DFT results

compound  space group  system  theory  volume [Å³ per atom]
Mo₂W₂SSe₇  Pm  +3% isotropic strain within the (001) plane  PET-OMat-S+D3(BJ) (machine-learned potential)  20.5